DFT results

| formula | space group | case | theory | remark | result | measured |
|---|---|---|---|---|---|---|
| rhombohedral NiPd₂Sn₄ | R3̄m, no. 166 | +1.5% uniaxial strain along [1-100] | DFT-PBEsol | - | theoretical bandgap 0.00 eV | - |
| tetragonal CaCdMo₂O₈ | I4̄, no. 82 | - | SCAN | doubtful: it includes the strain energy of another functional's geometry | formation enthalpy -2.40 eV per atom | - |
| monoclinic Ag₆Au₃In₂ | C2/m, no. 12 | - | r²SCAN+rVV10 | - | DOS within ~0.4 eV of EF 0.262 states/eV per atom | - |
| monoclinic FePSe | P2₁/c, no. 14 | - | DFT-PBEsol | doubtful: the gap is so narrow that the bands may be inverted | effective mass of electrons 1.95 m_e | - |
| hexagonal SnTi₂ | P6₃/mmc, no. 194 | - | DFT-r2SCAN | - | lattice parameter a 4.730 Å; cell length c 5.621 Å; density ρ 6.540 g cm⁻³; mean nearest-neighbour distance 2.757 Å; minimum distance from Sn to its nearest neighbors 2.731 Å; longest Sn–X distance (X = first-shell neighbor) 3.071 Å | a = 4.65 Å (hP6) |
| trigonal S₅SnTeV₂ | P3m1, no. 156 | +1.5% biaxial strain in the (0001) plane | r²SCAN+D3(BJ) | - | lattice parameter a 3.455 Å; cell length c 17.99 Å; density ρ 4.540 g cm⁻³; mean nearest-neighbour distance 2.498 Å; minimum distance from V to its nearest neighbors 2.363 Å; longest V–X distance (X = first-shell neighbor) 2.445 Å | - |
| VCrMoMn | P42/mmc | - | SevenNet-l3i5 (machine-learned potential) | without LO-TO splitting | highest phonon wavenumber at q = 0 (without LO–TO splitting) 304 cm-1 | - |
| Mg2Ta3O8 | C2/m | - | MACE-MPA-0 (machine-learned potential) | - | lowest optical phonon frequency at Γ (imaginary shown as negative) 17.46 cm-1 | - |
| rhombohedral BaBiSSe | R3m, no. 160 | - | PET-OMat-S (machine-learned potential) | - | c11 34.81 GPa; c12 81.23 GPa; c13 32.99 GPa; c33 43.44 GPa; c44 11.34 GPa | - |
| cubic As₃BiGa₄ | P4̄3m, no. 215 | - | GFN1-xTB (tight binding) | - | volume per atom 27.3 Å3/atom | - |
| Cs2CdGeO4 | I-4 | - | DFT-PBEsol | - | c33 50.62 GPa; c44 22.49 GPa; Poisson's ratio (Voigt–Reuss–Hill average) 0.353; isotropic aggregate VP 3.720 km s⁻¹; vt (polycrystal) 1.773 km s⁻¹; Debye temperature derived from elastic moduli 221.7 K | - |
| rhombohedral C₅Nb₂Ta₂Ti | R3m, no. 160 | at 8 GPa | DFT-PBEsol | - | volume per atom 10.5 Å3/atom | - |
| monoclinic O₈SSeTe₂ | Cm, no. 8 | - | DFT-r2SCAN | - | effective mass of electrons 0.57 m_e | - |
| BiSb₃SeTe₅ | - | two-dimensional crystal, +1% uniaxial strain in its plane, at right angles to a shortest lattice vector | DFT-r2SCAN | doubtful | hole effective mass mh* harmonically averaged over directions 0.521 m_e | - |
| trigonal Bi₂O₆U | P3̄m1, no. 164 | +1% biaxial strain in the (0001) plane | DFT-HSE06 | - | effective mass of electrons 3.46 m_e | - |
| rhombohedral AlCu₄Ni₂ | R3m, no. 160 | -1.6% biaxial strain in the (0001) plane | HSE03 | - | DOS within ~0.2 eV of EF 0.301 states/eV per atom; maximum atom-resolved spin moment 1.069 Bohr magnetons | - |
| rhombohedral Ir₃Te₂ | R32, no. 155 | on the lattice of Pt3Te2 | DFT-r2SCAN | - | mean nearest-neighbour distance 2.651 Å; average Ir-site bond length (8 nearest neighbors) 2.783 Å | - |
| orthorhombic As₃GaIn₅Sb₃ | Pmm2, no. 25 | - | LAK | doubtful: it includes the strain energy of another functional's geometry | formation enthalpy -0.34 eV per atom | - |
| tetragonal Co₄CuV₅ | P4/mmm, no. 123 | - | AM05 | - | DOS within ~0.2 eV of EF 1.155 states/eV per atom | - |
| monoclinic As₃N₅ | C2/c, no. 15 | - | PET-MAD-S 1.6 (machine-learned potential) | - | volume per atom 15.3 Å3/atom | - |
| tetragonal CK₂P₂ | I4/mmm, no. 139 | - | DFT-PBEsol | - | volume per atom 36.8 Å3/atom | - |
| trigonal CoCu₂ | P3̄m1, no. 164 | +3% biaxial strain in the (0001) plane | PBEsol+DMFT | - | largest local d moment surviving at long times in the paramagnet 0.985 Bohr magnetons; largest instantaneous d-shell moment m_inst 1.653 Bohr magnetons; effective mass enhancement 2.742 | - |
| β-trisilicon tetranitride | - | -2.4% uniaxial strain along [0001], other dimensions held | PET-OMat-S (machine-learned potential) | - | strain energy 10.10 meV atom⁻¹; axial stress under uniaxial loading (tensile positive) -13.05 GPa | - |
| monoclinic AlLu₂O₆Sc | C2/m, no. 12 | - | DFT-r2SCAN | - | formation enthalpy -3.64 eV per atom | - |
| tetragonal Ca₂Ge₃MgPt₄ | P4̄m2, no. 115 | -1% biaxial strain in the (110) plane | DFT-PBEsol | - | DOS within ~0.2 eV of EF 0.553 states/eV per atom; strain energy -0.422 meV atom⁻¹; mean in-plane stress σ∥ (positive = tensile) 0.174 GPa | - |
| orthorhombic Co₂Ni₄Pt | Imm2, no. 44 | - | EAM (force field) | - | bulk elastic modulus 186 GPa | - |
| tetragonal CoHf₂In | P4/mmm, no. 123 | spins alternating (001) planes | DFT-HSE06 | - | DOS within ~0.4 eV of EF 0.530 states/eV per atom; maximum atom-resolved spin moment 1.651 Bohr magnetons | - |
| CS2 | P42/mnm | - | r²SCAN+D3(BJ) | - | lattice parameter a 5.266 Å; cell length c 5.820 Å; density ρ 1.566 g cm⁻³; mean nearest-neighbour distance 1.551 Å | CS2 (phase not stated): density 1.5539 g/cm³ (157.5 K) |
| orthorhombic Au₃W | Pmmn, no. 59 | - | DFT-PBEsol | - | DOS within ~0.2 eV of EF 1.081 states/eV per atom | - |
| Mo2Ge3 | C2/m | - | PET-OMat-S (machine-learned potential) | - | lowest optical phonon frequency at Γ (imaginary shown as negative) 86.50 cm-1 | - |
| cubic Ba₂FeO₆Pb | Fm3̄m, no. 225 | - | vdW-DF-cx | not the ground state | theoretical bandgap 0.00 eV | - |
| orthorhombic Pd₇Pt₃ | Amm2, no. 38 | - | MN15-L | - | DOS within ~0.2 eV of EF 1.762 states/eV per atom | - |